Calculations on the reaction H2* → 2 H* on Al/Ni-terminated NiAl(110) precovered with 4.3 N(CH3)2 per nm² (in-plane cell area 0.94 nm²) with rev-vdW-DF2 (remark: not checked against measurements) yield a reaction energy (each species adsorbed separately) of -0.76 eV. With HSE06, we obtain for one Cl atom replacing one O atom in amorphous In-Ga-Zn oxide (In:Ga:Zn atomic ratio 2:2:1) (O site originally coordinated by Ga (1.93 Å), two In (2.09 and 2.15 Å) and Zn (2.15 Å)) (remark: a learned potential made the glass; not checked against measurements; one site in one model; one of its charges may have a lower form; includes a lasting rearrangement of the glass) a transition level below conduction band (+1/-1) of -0.50 eV. Calculations on a Ca–H defect pair (Ca_Y–H_i) in cubic Y2O3 (Ia-3) (charge 0, on the Y site with 6 O at 2.28 Å, atom: Ca with 6 O at 2.28 to 2.45 Å, part of the defect) with r2SCAN yield a Bader charge of Ca (ground state) of 1.57 e. With HSE06 on r²SCAN geometries, we obtain for an O atom (neighbours Ga at 1.87 Å (which has 3 O), In at 2.13 Å (5 O), Ga at 2.15 Å (5 O), In at 2.23 Å (5 O); 3.27 Å from the defect) at an O vacancy holding one H (charge 0; as H on metal; the missing O was bonded to 1 In and 2 Ga; nearest metals Ga at 1.7 Å, In at 1.9 Å, Ga at 2.3 Å, Ga at 3.3 Å and In at 3.4 Å) in non-crystalline In-Ga oxide of metal composition In:Ga = 1:5 (remark: a learned potential made the glass; this form is never the stable one in HSE06) a net s spin on the atom (in its PAW sphere) of 0.009 electrons and a net p spin on the atom (in its PAW sphere) of 0.059 electrons. With PBE0-D3(BJ)/SMD//B3LYP-D4 with 12 explicit outer waters, we obtain for the aqueous speciation reaction [Ca(C2H6O7P2)(H2O)5] + H2O = [Ca(C2H5O7P2)(H2O)6]^- + H^+ (ligand, in any protonation state: 1-hydroxyethane-1,1-diphosphonate) (remark: the same calculation in ωB97M-V/SMD missed its lab check; the method's mean absolute error on like measurements is 2.2 log units) a pKa at 25 °C of 4.6. With RPBE ΔSCF on r²SCAN+rVV10 geometries, we obtain for a C atom (bonded to H, 2 C and Ru, and to Ru of the surface; one of 2 alike) of intact adsorbed Ru(EtCp)2 on clean (0001) surface of ruthenium (adsorbed at a surface density of 0.99 × 10¹⁴ per cm²) (remark: not checked against measurements; at best metastable, as a reacted form is lower) a core-level C 1s binding-energy shift (relative to C bonded to H, 2 C and Ru in gaseous Ru(EtCp)2, a mean over 2 such atoms, after adding the adsorbate-free surface's work function) of 0.02 eV. Calculations on a Mg–F defect pair (Mg_Si–F_i) in 4H-SiC (P63mc) (lowest formation energy configuration for each q) with HSE06 (remark: not checked against measurements) yield a change in formation energy at a hydrostatic volume change of -1.5% (charge 0) of 336 meV, a change in formation energy at a hydrostatic volume change of +1.5% (charge 0) of -330 meV, a change in formation energy at -2% biaxial strain in the (001) plane (charge 0) of 637 meV, a change in formation energy at +2% biaxial strain in the (001) plane (charge 0) of -666 meV, a change in formation energy at -1% strain under uniaxial stress along [100] in the most favourable orientation (charge 0) of 111 meV and a change in formation energy at +1% strain under uniaxial stress along [100] in the most favourable orientation (charge 0) of -154 meV. Calculations on a Si atom (in F2Si; bonded to 2 F, and to 2 O of the surface) of the adsorbed product of the step O-H* + O-SiF3* → (O)2SiF2* + HF (earlier: SiF4 binds at O-H and loses F as HF) on amorphous SiO2 surface at a coverage of 4.1 OH per nm² (adsorbed at a surface density of 0.69 × 10¹⁴ per cm²) with r²SCAN ΔSCF on r²SCAN+rVV10 geometries (remark: its lab check passed, but had no case like this; one small patch, and a learned potential made the glass; the surface is metastable, as it has a lower form; the product may have lower forms) yield a core-level Si 2p3/2 binding energy (from the vacuum level of the adsorbate-free surface, calibrated to one measured line) of 110.08 eV, a core-level Si 2p3/2 binding-energy shift (relative to the substrate's own line) of 1.22 eV, an initial-state part of the Si 2p3/2 shift (relative to the substrate's own line) of 0.54 eV and a final-state (screening) part of the Si 2p3/2 shift (relative to the substrate's own line) of 0.68 eV.